Calculated properties

We ran LDA on ordered ScAl0.5In1.5Se3 (Cm) (remark: doubtful: it includes the strain energy of another functional's geometry) and found that its ScInSe2–AlInSe2 mixing energy (R3m endmembers as reference) is 22.32 meV atom⁻¹.